DFT (PBEsol) gives TiTaGe₂ (Pmm2) (+2% biaxial strain in (100), no Poisson relaxation) an average nearest-neighbor distance ⟨dNN⟩ of 2.754 Å, a shortest center-to-vertex distance in the Ge coordination polyhedron of 2.748 Å and a longest Ge bond length in the first coordination shell of 3.064 Å.
DFT (PBEsol) predicts that YInV2O8 (I-4) has a formation energy of -2.6 eV per atom.
PET-OMat-S+D3(BJ) (machine-learned potential) gives BaFe₂HfO₆ (R3) ((0001)-plane biaxial strain: -2.4%) a cell volume per atom of 12 Å3/atom.
DFT (PBEsol) gives ordered SrZr₀.₅Ti₀.₅O₃ (I4/m) ((100)-plane biaxial strain: +1.5%) a cell parameter along the c axis of 8.206 Å, a theoretical density of 5.241 g/cm³, an average nearest-neighbor distance ⟨dNN⟩ of 2.110 Å, a shortest center-to-vertex distance in the Zr coordination polyhedron of 2.081 Å, a longest Zr bond length in the first coordination shell of 2.104 Å and a (100) out-of-plane strain of -1.098 %.